Within r2SCAN+D3(BJ), ZrSn₃S₈ (Cm) is found to have a V/N of 23.0 Å³/atom.

Within mBEEF, neutral v_W (site 2 of 2) in hP16-tungsten triboride (P6₃/mmc) (48-atom simulation cell, B-rich chemical potentials) (remark: doubtful: it includes the strain energy of another functional's geometry) is found to have a formation energy of 3.93 eV.